According to r2SCAN, harmonic, Ba2ScSbO6 (space group Fm-3m) (element: Sb) has a 1D u<sub>rms</sub>(Sb) at 298 K (r2SCAN) of 0.048 Å.